2H-WSe2 [P63/mmc], Re on W's site next to a vacancy of Se, 2H polytype, at the measured lattice, charge +1, atom: Se with 1 Re at 2.50 Å and 2 W at 2.52 to 2.53 Å, 2.5 Å from the defect | r2SCAN ΔSCF (remark: such values missed their lab check, which had only other elements) | Se 3d XPS chemical shift relative to the defect-free host: 0.61 eV | initial-state contribution to the Se 3d core-level shift relative to the perfect crystal: 0.68 eV | final-state term of the Se 3d CLS (referenced to the defect-free bulk): -0.07 eV